Calculated properties

Compound	Symmetry	System	Functional	Remark	Activation barrier for hopping [eV]	Pressure derivative of the migration barrier, dE_m/dP [Å³]	Strain derivative of the migration barrier for biaxial strain in the (001) plane (tensile positive) [meV/%]	Lower limit over orientations of the slope of hopping barrier versus tensile strain, uniaxial loading along [100] [meV/%]	Largest (most positive) strain coefficient of the migration energy among orientations, under uniaxial tension along [100] [meV/%]
quartz (silicon dioxide)	P3221	Na_{i} diffusion, path: the lowest for long-range travel along one line, charge +1	DFT (r2SCAN)	not checked against measurements	0.07	1.0	-4	-33	14